PBEsol on HSE06 bands + SOC gives AlPtTa [F-43m, cubic] (uniaxially strained by -2.4% along [110]) a p-type carrier mobility at room temperature (orientational average) of 692.6 cm2/V·s, a hole mobility parallel to the applied stress at room temperature of 701.0 cm2/V·s and a mean hole mobility transverse to the applied stress at room temperature of 688.4 cm2/V·s. HISS gives Ca2SnO4 [Pbam] a lowest ω_opt(Γ) (< 0 if imaginary) of 110.2 cm-1. HSE predicts that CaPbSeO6 [P312] (remark: doubtful) has a direction-averaged hole mass mh (harmonic mean) of 5.645 m0. PET-MAD-S 1.6 (machine-learned potential) gives MgZnO2 [R-3m] a mean atomic volume of 9.5 A^3/atom. HSE predicts that Sr2NbO4 [I4/mmm] has a heat of formation of -2.82 eV atom⁻¹. GGA-PBEsol gives Li2NaAs [R3m, rhombohedral] (remark: doubtful) a direction-averaged hole mass mh (harmonic mean) of 0.228 m0. SevenNet-l3i5+D3(BJ) (machine-learned potential) predicts that TeSeO4 [C2221] (remark: doubtful: the cell and its end members may not have kept one structure) has an alloy formation enthalpy from the P41212 parent compounds TeO2 and SeO2 of 19.09 meV per atom. LAK gives Ag3LiY2Ba2 [I4mm, tetragonal] (uniaxially strained by -1% along [001]) a density of electronic states g(E) within roughly 0.2 eV on either side of the Fermi level of 0.872 states/eV per atom. PET-OMat-S (machine-learned potential) gives Hf2ZrRh [P4/mmm] a heat of formation of -0.45 eV atom⁻¹. r²SCAN predicts that SnZnCu2S4 [I-42m, tetragonal] (uniaxially strained by +1.5% along [100]) has a calculated band gap Eg of 0.30 eV. GGA-PBEsol gives ordered Cd0.25Zn0.5Hg0.25Se0.75Te0.25 [Cm, monoclinic] a transverse acoustic velocity vT in polycrystalline form of 1.721 km/s and a Debye temperature from elastic constants of 192.6 K. GGA-PBEsol gives InAl2GaAs2Sb2 [Pm] (-1.5% biaxial strain in the (010) plane) (remark: without LO-TO splitting) a top zone-centre optical mode of 363 cm-1.